[harmonic transition-state theory on RPBE//rev-vdW-DF2] the reaction Ti(CH3CH(CH3)O)2(NH)* → Ti(CH3CH(CH3)OH)(CH3CH(CH3)O)N* on N/Ti-terminated TiN(100): log10(k_f/s⁻¹) at 200 °C = -7.6, log10(k_f/s⁻¹) at 300 °C = -4.2, log10(k_f/s⁻¹) at 400 °C = -1.7, common logarithm of the rate constant of the back reaction in s⁻¹ at 300 °C = 9.3